1. triclinic Br8 Cu2 Ni1 (P-1, No. 2): r2SCAN+U+rVV10 DOS effective mass m*<sub>DOS</sub> (holes) 5.9 m_0, VB effective density of states at 300 K 3.6e+20 cm⁻³, energy separation to the next valence band of the same spin 0.01 eV